Computed values

According to DD-PBE0 on HSE06 geometries, ruthenium replacing aluminum (RuAl) in wurtzite AlN (space group P63mc) (charge +2, spin 1/2, about Cs symmetry, nucleus: N with 1 Ru at 1.89 Å and 3 Al at 1.95 to 1.97 Å, 1.89 Å from the atom with the most spin, mean of 2 alike) has an isotropic hyperfine parameter A_iso of ¹⁴N of -0.37 MHz, a nitrogen-14 anisotropic hyperfine parameter (A∥ − a)/2 of 3.37 MHz, a ¹⁴N quadrupole coupling constant e²qQ/h of 2.40 MHz and a N↑ − N↓ in the atom's Voronoi cell of 0.038 electrons. According to PBEsol on HSE06 geometries, Si on B's site in BN (space group F-43m) (charge 0, spin 1/2, about C3v symmetry, nucleus: N with 3 B at 1.58 Å and 1 Si at 1.69 Å, 1.69 Å from the atom with the most spin) (remark: this charge is never the stable one; the cell is far too small for this state) has an isotropic hyperfine parameter A_iso of ¹⁴N of 23.8 MHz, a nitrogen-14 anisotropic hyperfine parameter (A∥ − a)/2 of 0.05 MHz, a ¹⁴N quadrupole coupling constant e²qQ/h of -0.65 MHz and a N↑ − N↓ in the atom's Voronoi cell of 0.008 electrons.